First-principles data

At the HSE06 hybrid DFT level, N substituting for O adjacent to Mg substituting for Hf in m-hafnium(IV) oxide (charge +2, spin 1/2, on the O site with 3 Hf at a mean 2.08 Å, about C1 symmetry, nucleus: Hf with 7 O at 2.03 to 2.44 Å, 3.51 Å from the atom with the most spin) (remark: the isotropic part lacks core polarization) shows a principal component of A(¹⁷⁷Hf) with the smallest absolute value of 5.02 MHz, a ¹⁷⁷Hf principal hyperfine coupling constant (middle by magnitude) of 5.04 MHz and a largest-magnitude principal value of the ¹⁷⁷Hf hyperfine tensor of 7.29 MHz.